C₆H₇N₃OS (P2₁/c, #14) | r²SCAN+D3(BJ)-ATM | theoretical Eg: 2.57 eV
Nb1 O16 Ta3 Y4 (C2, #5) | r2SCAN | mean atomic volume: 12.3 Å³/atom
WMoCo8Al2 (P3m1) | r2SCAN | density of states within about 0.4 eV of the Fermi energy: 0.957 states/eV per atom | spin polarization near the Fermi level: -42.28 % | maximum spin magnetic moment on a single atom: 1.779 μ_B
In1 Po2 Sc1 (P3̄m1, #164) | PET-MAD-S 1.6 (machine-learned potential) | VRH shear modulus G: 24.44 GPa | polycrystalline Young's modulus (Hill): 58.49 GPa | elastic stiffness coefficient c11: 56.13 GPa | elastic stiffness coefficient c12: 14.66 GPa | elastic stiffness coefficient c13: 21.36 GPa | elastic stiffness coefficient c33: 63.76 GPa
La4In3 (R-3) | HSE06 | enthalpy of formation: -0.54 eV/atom
As3 Sb1 Te6 (P2₁/m, #11), biaxial ε∥ = +2.4%, (001) plane | HSE06 | cell length a: 12.15 Å | b-axis length: 4.170 Å | cell parameter along the c axis: 13.44 Å | theoretical density: 5.683 g/cm^3 | nearest-neighbor distance averaged over all atoms: 2.719 Å | distance from tellurium to the closest atom in its first coordination shell: 2.597 Å
Cd1 Hg2 Te4 Zn1 (R3m, #160) | HSE06 | mean atomic volume: 33.7 Å³/atom
Al3 B1 N1 P3 (Cm, #8) | revM06 | theoretical Eg: 2.42 eV
Sc2ZrAs3 (I4/mmm) | PBEsol | mean atomic volume: 19.8 Å³/atom
Ge3Cl4Br2 (P-3m1) | LDA | directionally averaged hole effective mass (harmonic mean): 1.167 m_e
Nb1 P2 Sc1 (P4/mmm, #123) | PET-OMAD-S (machine-learned potential) | mean atomic volume: 16.6 Å³/atom
lanthanum yttriate (LaYO₃) (P6̄m2, #187), biaxial ε∥ = -0.8%, (0001) plane | PBEsol | theoretical Eg: 1.74 eV
Hf1 S1 Se3 Te2 Zr2 (Cm, #8) | rev-vdW-DF2 | density of states within about 0.2 eV of the Fermi energy: 0.182 states/eV per atom
Ba1 O3 Pd1 (P6₃mc, #186) | PBEsol | bulk modulus K: 70 GPa
C₇H₆FN₃O₄S₂ (P1, #1), biaxial ε∥ = -1.2%, (001) plane | HSE06+D3 | mean atomic volume: 10.9 Å³/atom
Pb4SSe2Te (F222) | mTASK | photon energy at which the absorption coefficient reaches 10 μm⁻¹: 2.253 eV | 589 nm reflectivity: 40.32 % | n at 589 nm: 4.463 | n at 193 nm: 0.739 | extinction coefficient κ (λ = 193 nm): 1.845